We ran PBEsol ΔSCF on r²SCAN+rVV10 geometries on a surface Pt atom (bonded to 9 Pt, and to N of the adsorbate; 0.2 Å above the adsorbate-free surface's top heavy atom) beside reacted SiMe3(NHSiMe3) (split into C5H16NSi2 (on Pt) and CH3 (on Pt)) on clean Pt(111) surface (surface coverage 0.94 nm⁻²) (remark: its lab check passed, but had no case like this; other products may be lower) and found that its binding energy of the Pt 4f7/2 photoemission line (zero at the Fermi level, calibrated using one measured line) is 71.19 eV and its XPS chemical shift of Pt 4f7/2 from the substrate component is 0.13 eV.